| compound | space group | theory | result | measured |
|---|---|---|---|---|
| Rb2 Sn1 Te4 Zn1 | I-42m, #121 | r2SCAN+rVV10 | mass per unit volume 5.19 g/cm³; energy relative to the most stable decomposition products -11 meV per atom; cohesive energy (E_coh) 2.88 eV atom⁻¹ | - |
| Fe4 Pt5 | I4/mmm, #139 | r2SCAN | mass per unit volume 15.57 g/cm³; energy relative to the most stable decomposition products 83 meV per atom; cohesive energy (E_coh) 5.48 eV atom⁻¹; N(EF) 0.77 per eV per atom | - |
| defect chalcopyrite mercury thiogallate | I-4, #82 | r2SCAN | mass per unit volume 4.85 g/cm³; energy relative to the most stable decomposition products -28 meV per atom; cohesive energy (E_coh) 3.24 eV atom⁻¹ | density 5 g/cm³ (defect chalcopyrite) |
| HfTiO₄ (hafnium titanate) | P2₁2₁2, #18 | r2SCAN | mass per unit volume 7.15 g/cm³; energy relative to the most stable decomposition products 44 meV per atom; cohesive energy (E_coh) 7.25 eV atom⁻¹ | HfTiO4 (Pbcn): density 7.21 g/cm³ |
| CdInAsS | P3m1 | r2SCAN+rVV10 | mass per unit volume 5.20 g/cm³; energy relative to the most stable decomposition products 21 meV per atom; cohesive energy (E_coh) 3.08 eV atom⁻¹ | - |
| Bi1 Ge1 Te3 | P-31m, #162 | r2SCAN+D4 | mass per unit volume 6.40 g/cm³; energy relative to the most stable decomposition products -33 meV per atom | - |
| Ho2O3 | Ia-3 | r2SCAN | mass per unit volume 8.61 g/cm³; energy relative to the most stable decomposition products -555 meV per atom | density 8.35 g/cm³ |
| Au2 Ba1 Pd3 | P6/mmm, #191 | r2SCAN | mass per unit volume 11.47 g/cm³; energy relative to the most stable decomposition products -10 meV per atom; cohesive energy (E_coh) 4.06 eV atom⁻¹; N(EF) 0.51 per eV per atom | - |
| Na1 O2 Sc1 | R-3m, #166 | r2SCAN | mass per unit volume 2.94 g/cm³; energy relative to the most stable decomposition products 286 meV per atom; cohesive energy (E_coh) 5.52 eV atom⁻¹ | - |
| O3 Rb2 V1 | Cmcm, #63 | r2SCAN+U | mass per unit volume 4.39 g/cm³; energy relative to the most stable decomposition products 20 meV per atom | - |
| o-MAX TiMo₂AlC₂ | - | r2SCAN | mass per unit volume 6.67 g/cm³; energy relative to the most stable decomposition products 5 meV per atom; cohesive energy (E_coh) 6.31 eV atom⁻¹; N(EF) 0.48 per eV per atom | - |
| Al1 Co3 Ge3 Ni1 | R3, #146 | r2SCAN | mass per unit volume 8.33 g/cm³; energy relative to the most stable decomposition products 65 meV per atom; cohesive energy (E_coh) 4.45 eV atom⁻¹; N(EF) 0.16 per eV per atom | - |